| Formula | Space group | experiment | Theory | Result |
|---|---|---|---|---|
| hexagonal MnTe | - | smallest direct gap 1.3 eV (NiAs type, approximate), band gap 1.3 eV (approximate) | HSE06 | calculated least direct gap 2.14 eV; calculated band gap with spin-orbit coupling 1.07 eV |
| Sr2ScRuO6 | P2_1/c | - | HSE06 | calculated least direct gap 2.05 eV |
| B3NO6 | P1 | - | HSE06 | calculated least direct gap 2.94 eV |
| AlVO4 | P2/c | - | r2SCAN | calculated least direct gap 1.84 eV |